Calculated properties

We ran transition-state theory with Eckart tunneling on PW6B95-D3(BJ)//ωB97X-D3(BJ) on the gas-phase ligand exchange MoO(CH3)Cl3 + Al(CH3)3 → MoO(CH3)2Cl2 + Al(CH3)2Cl (remark: not checked against measurements; overstated, as the saddle lies below the reactants) and found that its log10 of the rate constant in cm³ molecule⁻¹ s⁻¹ (100 °C, high-pressure limit) is -12.3, its log10 of the rate constant in cm³ molecule⁻¹ s⁻¹ (200 °C, high-pressure limit) is -13.1, its log10 of the rate constant in cm³ molecule⁻¹ s⁻¹ (300 °C, high-pressure limit) is -13.5 and its log10 of the rate constant in cm³ molecule⁻¹ s⁻¹ (400 °C, high-pressure limit) is -13.8.
We ran CCSD(T)//ωB97X-D3(BJ) on the gas-phase abstraction reaction of MoCl4 with GeH3 to give MoCl3 and GeH3Cl (remark: the same calculation in ωB97M-V missed its lab check on transition metals' reaction enthalpies) and found that its reaction enthalpy at 298 K is -84.1 kJ/mol.
We ran HSE06 on r2SCAN geometries on a Ga atom (bonded to 4 O; 1.93 Å from the defect) at an O vacancy with one H 4.3 Å away (charge +1; as H on metal; the missing O was bonded to 2 In and 1 Ga; the metals nearest to the vacant site are Ga at 1.9 Å, In at 2.4 Å, In at 2.9 Å, Zn at 3.3 Å and Zn at 4.0 Å) in amorphous InGaZnO4 with a low mass density of 4.75 g cm⁻³ (remark: such values missed their lab check; a learned potential made the glass) and found that its quadrupole coupling C_Q of ⁷¹Ga is 21.2 MHz.
We ran HSE06 on substitutional copper on the tin site (Cu_Sn) in cassiterite (SnO2) (charge 0, spin 3/2, about C2v symmetry, nucleus: Sn with 6 O at 2.05 to 2.08 Å, 3.58 Å from the atom with the most spin, mean of 2 alike) (remark: the ground state is unsure; the isotropic part lacks core polarization) and found that its principal ¹¹⁹Sn hyperfine value (smallest in size) is 10.6 MHz, its principal ¹¹⁹Sn hyperfine value (middle in size) is 16.2 MHz and its principal ¹¹⁹Sn hyperfine value (largest in size) is 16.2 MHz.
When a bilayer of α-In2Se3-type Al2Se3 (fourfold side down) in AbBcA AcCbA stacking (sites lettered from the bottom, anions in capitals) is calculated with LDA (remark: not checked against measurements; rough, as the gap is nearly or fully closed), the energy relative to AbBcA BaAcB stacking is 57.59 meV per unit cell, the interlayer spacing between the facing atomic planes is 3.850 Å and the electrostatic potential step (vacuum above minus below) is -3245.4 mV.
When SiHCl3 adsorbed on a MnP-type RhSi(011) slab (axes b < a < c), Si-terminated and precovered with 7.6 Cl per nm² (1.58 nm² cell) is calculated with RPBE//rev-vdW-DF2 (remark: the same calculation in rev-vdW-DF2 missed its lab check on clean surfaces), the adsorption energy (negative if bound) is 0.18 eV.
We ran LAK on r2SCAN geometries on an O atom (bonded to 2 In and 2 Zn; 2.70 Å from the defect) at interstitial H (charge -1; as H on metal; nearest metals Zn at 1.6 Å, Zn at 1.7 Å, In at 3.1 Å, In at 3.4 Å and Zn at 3.4 Å) in amorphous 5:1:6 indium-gallium-zinc oxide (remark: such values missed their lab check; a learned potential made the glass; usually not the lowest form at this charge; includes a lasting rearrangement of the glass) and found that its quadrupole coupling C_Q of ¹⁷O is 4.34 MHz.
We ran PBEsol on Pca2₁ Hf0.5Zr0.5O2 with 3.12% Sr on cation sites, compensated by vacancies on 1.56% of O sites ((111) film at +3% biaxial strain, one quasi-random Zr16Hf15SrO63 cell, uniform polarization reversal with the polar and spacer layers swapping roles) (remark: the same calculation in r2SCAN+rVV10 missed its lab check; real films switch at far lower fields) and found that its intrinsic coercive field from the path's steepest slope (forward) is 10.9 MV/cm and its intrinsic coercive field from the path's steepest slope (backward) is 10.4 MV/cm.